DFT results

Task: estimate the ωB97X-D3(BJ) result for the reactant complex of the gas-phase reaction Hf(CH3O)(MeCp)2(CH3) + B(OH)(OSiH3)2 → Hf(OB(OSiH3)2)(CH3O)(MeCp)(CH3) + MeCpH (singlet; second reactant: a molecular model of boron's hydroxyl; surface modeled: silica; MeCpH: 1-methylcyclopentadiene).
Answer: r(H–C) for the bond made in the reaction 3.58 Å and Mayer bond order of the H–C bond formed in the reaction 0.00

Q: What does ωB97X-D3(BJ) give for the transition state of the gas-phase protolysis Ru(EtCp)2 + HI → Ru(EtCp)I + EtCpH (singlet path; EtCpH: 1-ethylcyclopentadiene)?
A: The forming H–C bond length is 1.14 Å and the Mayer bond order (MBO) of the H–C bond being formed is 0.79.

Q: What does ωB97X-D3(BJ) give for the transition state of the gas-phase protolysis IrCp(CO)2 + HCl → IrCl(CO)2 + CpH (singlet reaction channel)?
A: The forming H–C bond length is 1.30 Å and the Mayer bond order (MBO) of the H–C bond being formed is 0.54.

Q: What does ωB97X-D3(BJ) give for the transition state of the gas-phase silylation RhCp(CO)2 + SiH4 → Rh(SiH3)(CO)2 + CpH (S = 0 pathway, step 2 of 2)?
A: The r(H–C) for the bond made in the reaction is 1.79 Å and the Mayer bond order of the H–C bond formed in the reaction is 0.25.